Simulation summary

Crystal  System  Method  Remark  Trap energy ET − EV for the -1/-2 transition, with EV of 4H-SiC [eV]
O_i near the SiO2/4H-SiC(11-20) interface  interface 2, site 7.4 Å inside 4H-SiC, bonding (1C, 2Si) at +2 and 4Si at -2  TASK  one site in one model; a metastable level in HSE06; its depth differs with its charge; the same calculation in HSE06 missed its lab check  1.01